Relaxed structures from a DFT study of the reaction Al(CH3)2Cl* → Al(CH3)2* + Cl* on Al/Rh-terminated RhAl(110) precovered with 15.8 Al per nm²

They can include metastable forms and reference structures, such as a clean host or a free molecule. Learned potentials proposed many of the starting structures, and made any amorphous part.

A slab (Al48Rh32), relaxed in rev-vdW-DF2 with the first 32 atoms held:
80
Lattice="10.3569 0 0 -3.4523 9.7646 0 0 0 25" pbc="T T F"
Rh 0.863 1.221 6
Al 3.452 1.221 6
Rh 6.042 1.221 6
Al 8.631 1.221 6
Al 0 3.662 6
Rh 2.589 3.662 6
Al 5.178 3.662 6
Rh 7.768 3.662 6
Rh -0.863 6.103 6
Al 1.726 6.103 6
Rh 4.315 6.103 6
Al 6.905 6.103 6
Al -1.726 8.544 6
Rh 0.863 8.544 6
Al 3.452 8.544 6
Rh 6.042 8.544 6
Al 0 0 8.114
Rh 2.589 0 8.114
Al 5.178 0 8.114
Rh 7.768 0 8.114
Rh -0.863 2.441 8.114
Al 1.726 2.441 8.114
Rh 4.315 2.441 8.114
Al 6.905 2.441 8.114
Al -1.726 4.882 8.114
Rh 0.863 4.882 8.114
Al 3.452 4.882 8.114
Rh 6.042 4.882 8.114
Rh -2.589 7.324 8.114
Al 0 7.324 8.114
Rh 2.589 7.324 8.114
Al 5.179 7.324 8.114
Rh 0.85 1.225 10.198
Al 3.463 1.232 10.224
Rh 6.052 1.219 10.225
Al -0.012 3.65 10.23
Rh 2.599 3.659 10.193
Rh 7.761 3.661 10.228
Rh -0.877 6.107 10.198
Al 1.736 6.114 10.224
Rh 4.326 6.101 10.225
Al -1.738 8.532 10.23
Rh 0.873 8.541 10.193
Rh 6.035 8.543 10.228
Al 8.628 1.219 10.278
Al 5.185 3.663 10.27
Al 6.901 6.101 10.278
Al 3.459 8.546 10.269
Al -0.002 0.024 12.313
Rh 2.591 0.002 12.281
Al 1.727 2.445 12.306
Al 6.911 2.433 12.336
Al -1.728 4.906 12.313
Rh 0.864 4.885 12.281
Al 3.453 4.861 12.309
Al 0.001 7.327 12.305
Al 5.185 7.316 12.335
Al 1.726 9.743 12.307
Rh 4.299 2.434 12.405
Rh -0.847 2.454 12.434
Rh -2.572 7.337 12.434
Rh 2.573 7.315 12.405
Rh 6.042 4.875 12.46
Rh 4.315 9.757 12.459
Al 3.566 0.937 14.467
Al -0.127 4.043 14.494
Al 1.84 5.819 14.468
Al -1.853 8.926 14.493
Al 6.434 0.355 14.821
Al 0.673 1.607 14.821
Al 8.332 2.227 14.841
Al 5.466 2.776 14.769
Al 2.759 3.377 14.822
Al 7.362 4.643 14.842
Al 4.708 5.237 14.824
Al -1.052 6.49 14.821
Al 6.606 7.109 14.84
Al 3.74 7.658 14.768
Al 1.033 8.259 14.819
Al 5.635 9.525 14.84
